Computed values

r2SCAN predicts that Pb6ZnSe7 [R-3m] has a hole conductivity effective mass (directional harmonic mean) of 0.123 m0.
PBE+D3(BJ) gives Hg6Si2O7 [C2/m] (-1.6% uniaxial strain along [100]) a hole conductivity effective mass (directional harmonic mean) of 0.760 m0, a ΔE vs. the undeformed cell of 1.960 meV atom⁻¹ and a uniaxial stress σ (positive in tension) of -2.148 GPa.